First-principles data

According to DFT (r2SCAN), La4AgIn3 (P4/mmm) has a La 5d PDOS per atom integrated over occupied states of 2.2, an occupied La 5d band center relative to the Fermi level of -1.67 eV, a La 4f PDOS per atom integrated over occupied states of 0.1, an occupied La 4f band center relative to the Fermi level of -1.06 eV, an Ag 4d PDOS per atom integrated over occupied states of 9.7 and an occupied Ag 4d band center relative to the Fermi level of -5.00 eV.
According to DFT (r2SCAN), orthorhombic Ca₃Al₂Sn₃ (Pnma) has a minimum aluminum–tin bond distance d_min of 2.74 Å, a minimum calcium–tin bond distance d_min of 3.16 Å and a minimum calcium–aluminum bond distance d_min of 3.18 Å.